PET-OMAD-S (machine-learned potential) predicts that Pt$_4$SiGe$_3$ (Pm) (+3% (100) biaxial strain) has a V/N of 16.2 A^3/atom.